GGA-PBEsol run on BC8 Sn finished: calculated density = 6.27 g cm⁻³, ΔE vs. competing phases = 87 meV/atom, density of states at the Fermi level = 0.29 per eV per atom [measured: Sn (β (white), I41/amd): density = 7.31 g/cm³ (293 K)]
r2SCAN+rVV10 run on Mg2InPSe2 in P63mc finished: calculated density = 3.76 g cm⁻³, ΔE vs. competing phases = 47 meV/atom, E_coh = 3.59 eV/atom
r²SCAN run on SrLaCoRuSi2 in P-4m2 finished: calculated density = 5.38 g cm⁻³, E_coh = 4.96 eV/atom, density of states at the Fermi level = 0.506 per eV per atom
r²SCAN run on Tl9BiHTe6 in P1, treated as non-magnetic finished: calculated density = 8.43 g cm⁻³, E_coh = 2.45 eV/atom, density of states at the Fermi level = 0.284 per eV per atom
r²SCAN run on TiNi15Cu14H16 in P1 finished: calculated density = 8.32 g cm⁻³, ΔE vs. competing phases = 21 meV/atom, E_coh = 3.65 eV/atom, density of states at the Fermi level = 0.29 per eV per atom
r²SCAN run on Ir2GeSi in P21/c finished: calculated density = 13.59 g cm⁻³, ΔE vs. competing phases = -7 meV/atom, E_coh = 6.26 eV/atom, density of states at the Fermi level = 0.38 per eV per atom
r²SCAN run on Al in I-43m finished: calculated density = 2.73 g cm⁻³, ΔE vs. competing phases = 74 meV/atom, E_coh = 3.52 eV/atom, density of states at the Fermi level = 0.35 per eV per atom [measured: Al (Fm-3m): density = 2.7 g/cm³ (cast), cohesive energy = 78 kcal/mol (298 K)]
r²SCAN run on CrPt4Ga2 in Ibam finished: calculated density = 15.20 g cm⁻³, E_coh = 5.04 eV/atom, density of states at the Fermi level = 0.313 per eV per atom